Simulation summary

We ran HSE06-D3(BJ)//r2SCAN+rVV10 on the reaction O-H* + AlMe2Cl → O-AlMe2* + HCl (first ligand exchange) on hydroxylated α-Al2O3(0001), with 15.3 bridging OH per nm² (1.37 nm² cell) (remark: not checked against measurements) and found that its adsorption energy before reaction (negative if bound) is -2.11 eV, its reaction energy (from the separated reactants to the separated products) is -0.45 eV, its reaction energy (from the separated reactants to the separated products, at the best site found) is -0.75 eV, its reaction energy (from the separated reactants to the adsorbed products, before desorption) is -1.04 eV and its desorption energy of the gaseous product is 0.59 eV.
We ran HSE06-D3(BJ)//r2SCAN+rVV10 with a CCSD(T) cluster correction on the etch step (*O)2SiF2 + CF3(g) → (*O)SiF2(CF3) + *O• (CF3• breaking the Si-O back bond, from the Si side; once the site has reacted with 1 HF) on amorphous SiO2 with 4.1 F/nm² (one Si at the site coordinated before the step to F at 1.56 and 1.57 Å and O at 1.60 and 1.60 Å, 1.45 nm² simulation cell) (remark: not checked against measurements; one patch of a glass that a learned potential made; one site of one small amorphous model; the surface is metastable, as it has a lower form) and found that its adsorption energy before reaction (negative if bound) is -0.18 eV and its reaction energy (from the separated reactants to the product) is 2.43 eV.